Simulation summary

According to PET-OMAD-S (machine-learned potential), GeSb2S4 (I-4m2) has a volume of 22.4 Å³/atom.